Simulation summary

| Crystal | Symmetry | Case | Theory | Remark | Result |
|---|---|---|---|---|---|
| RbHfF5 | Cmce | Ba_Rb defect | r2SCAN with HSE06 band edges | further charges may be stable | number of unpaired electrons (q = +1) 0.00; number of unpaired electrons (q = 0) 1 |
| orthorhombic MnNiGe | Pnma | (210) surface, ending in Ge over Mn | r2SCAN | - | Δz of surface Ge (positive away from the slab center) 0.13 Å |